First-principles data

Calculations on Li8VO6 in R-3 with PBEsol yield a cell volume per atom of 8.1 Å³/atom.
With MACE-MPA-0+D3(BJ) (machine-learned potential), we obtain for rhombohedral CdCsP$_{3}$O$_{6}$ in R3, #146 a softest optical mode frequency at q = 0 (negative if unstable) of 64.09 1/cm.
With r2SCAN, we obtain for cubic PbTiO3 in Pm-3m (remark: doubtful) a m$_{e}$* of 0.72 m_0.
Calculations on monoclinic NbFe$_{4}$Li$_{3}$O$_{8}$ in C2/m, #12 with r2SCAN yield a maximum spin magnetic moment on a single atom of 3.650 μB.
With MACE-MPA-0 (machine-learned potential), we obtain for tetragonal Pb$_{2}$SrBaO$_{6}$ in P4mm, #99 a cell volume per atom of 16.2 Å³/atom.
With r²SCAN+SOC, we obtain for trigonal Sn$_{2}$PdAu in P$\bar{3}$m1, #164 (on the lattice of AuCuSn2) a density of states N(E) averaged over approximately E$_{F}$ ± 0.2 eV of 0.401 states/eV per atom and an average v$_{F}$ of 9.079 10⁵ m/s.
With PET-MAD-S 1.6 (machine-learned potential), we obtain for tetragonal TiZrBa$_{2}$O$_{6}$ in P4mm, #99 (-1% uniaxial strain along [100]) a softest optical mode frequency at q = 0 (negative if unstable) of 93.17 1/cm.
Calculations on orthorhombic K$_{2}$Te$_{3}$ (dipotassium tritelluride) in Pnma, #62 (+3.6% shear strain between [010] and [001]) with PBE+D3(BJ) yield a m$_{e}$* of 0.20 m_0.
Calculations on a free-standing 2D crystal of MoCoS$_{2}$Se$_{2}$ (+3% uniaxial strain in its plane, at right angles to a shortest lattice vector, other dimensions held) with MACE-MPA-0 (machine-learned potential) yield a strain energy per atom of 9.162 meV/atom and a σ$_{2D}$ (uniaxial, tensile positive) of 3.023 N/m.
With PBEsol, we obtain for orthorhombic PtRhMo$_{2}$ in Pmm2, #25 (-0.8% biaxial strain in the (100) plane) a d$_{max}$ from Mo to its first coordination shell of 2.800 Å and a lattice strain perpendicular to the (100) planes of 1.038 %.
Calculations on YSc2N3 in P4/mmm with PET-MAD-S 1.6 (machine-learned potential) yield a cell volume per atom of 12.5 Å³/atom.
Calculations on triclinic HfGeZr$_{2}$O$_{8}$ in P1, #1 (+1.5% uniaxial strain along [100]) with PBE yield a d$_{max}$ from Ge to its first coordination shell of 1.930 Å and a mean transverse normal strain of -0.357 %.
With PW91, we obtain for a sheet of WSSe (remark: doubtful) an ionization energy of 5.84 eV.
With PBEsol+D3, we obtain for orthorhombic Na$_{2}$SiO$_{3}$ (disodium metasilicate) in Cmc2$_{1}$, #36 (+2.4% biaxial strain in the (010) plane, other dimensions held) a strain energy per atom of 6.637 meV/atom and an average in-plane normal stress (+ tensile, − compressive) of 3.307 GPa.
With PBEsol, we obtain for orthorhombic CoGe (cobalt monogermanide) in Pnma, #62 a density of states N(E) averaged over approximately E$_{F}$ ± 0.2 eV of 0.739 states/eV per atom.
With r2SCAN, we obtain for a free-standing 2D crystal of SnHfS$_{2}$Se$_{2}$ (+1.5% uniaxial strain along a shortest lattice vector) (remark: doubtful) an E$_{vac}$ − E$_{CBM}$ of 6.12 eV.